Calculated properties

r2SCAN gives MgBe2Al2N4 (space group P-3m1, no. 164) a ΔEf of -1.31 eV per atom.
r2SCAN predicts that the ScTi6Ru7 (21-31) surface (space group R-3, no. 148) has a γ_surf of 2.87 J/m².
r2SCAN gives ordered Ge0.75Si0.25O2 (space group P3_121, no. 152) a r2SCAN high-frequency relative permittivity of 2.79.
HSE06 predicts that La2Ti3O9 (space group C2/m, no. 12) has a theoretical bandgap energy of 3.56 eV.
r2SCAN gives Mg5Sn2 (space group Ibam, no. 72) an elastic shear modulus of 13 GPa and a Young's modulus of 37 GPa.
HSE06+D3 gives AgHg2BSe4 (space group I-4, no. 82) a theoretical bandgap energy of 0.77 eV.
r²SCAN+rVV10 predicts that the (10-12) surface of NiAs-type MgSe (space group P63/mmc) has a γ_surf of 0.77 J/m².
r²SCAN0 gives CsAlGeO4 (space group P2_1, no. 4) a ΔEf of -2.51 eV per atom.
r2SCAN gives GdSn22TaO48 (space group Cmm2, no. 35) (remark: the magnetic order is undecided) a largest site-resolved magnetic moment of 6.81 μ_B, a μ0M of 0.09 T and an energy of the lowest non-ferromagnetic order relative to the ferromagnetic state of 0.0 meV per magnetic atom.
r²SCAN+rVV10 gives Mg2In4SeS7 (space group P-1) a V/N of 22.4 Å³/atom.
r2SCAN gives Ca7Bi2S10 (space group P1, no. 1) a ΔEf of -1.90 eV per atom.
r2SCAN gives the Hf4MoGe3 (310) surface (space group I4/mcm, no. 140) a γ_surf of 2.10 J/m².